Calculated properties

* ZnAl2O4 spinel (Fd-3m), +2.4% biaxial strain in the (111) plane: PBEsol directional harmonic mean hole mass ⟨1/mh*⟩⁻¹ 0.844 mₑ, strain energy 13.81 meV/atom, direction-averaged in-plane stress σip (positive for tension) 9.595 GPa
* SnH2F2 (C2/c), under 4 GPa pressure: r2SCAN directional harmonic mean hole mass ⟨1/mh*⟩⁻¹ 0.723 mₑ
* Ga4In3P6As (R3m), biaxial ε∥ = +1%, (0001) plane: r2SCAN directional harmonic mean hole mass ⟨1/mh*⟩⁻¹ 0.195 mₑ, strain energy 2.650 meV/atom, direction-averaged in-plane stress σip (positive for tension) 1.741 GPa
* CBr4 (Cmc21): r2SCAN+D3(BJ) directional harmonic mean hole mass ⟨1/mh*⟩⁻¹ 1.656 mₑ
* TlLi2AsI6 (R-3): PBEsol directional harmonic mean hole mass ⟨1/mh*⟩⁻¹ 0.383 mₑ, polycrystalline shear modulus in the Voigt-Reuss-Hill approximation 8.04 GPa, Young's modulus E in the Hill approximation 20.03 GPa, C11 30.68 GPa, C12 9.54 GPa
* wurtzite magnesium telluride, +3.6% shear deformation between [1-100] and [11-20]: LDA directional harmonic mean hole mass ⟨1/mh*⟩⁻¹ 0.483 mₑ
* CdPb4S5 (I4): r2SCAN directional harmonic mean hole mass ⟨1/mh*⟩⁻¹ 0.362 mₑ
* NaK2GeOF5 (I4mm), biaxial ε∥ = +0.75%, (110) plane: r2SCAN directional harmonic mean hole mass ⟨1/mh*⟩⁻¹ 2.640 mₑ, strain energy 0.219 meV/atom, direction-averaged in-plane stress σip (positive for tension) 0.770 GPa